Calculated properties

| Compound | Space group | Theory | Remark | Excess enthalpy over a mechanical mixture of I-42m KLaSn2O6 and I-42m KLaZr2O6 [meV atom⁻¹] |
|---|---|---|---|---|
| KLaZrSnO6 | I-4 | DFT-PBEsol | doubtful: the cell and its end members may not have kept one structure | -15.51 |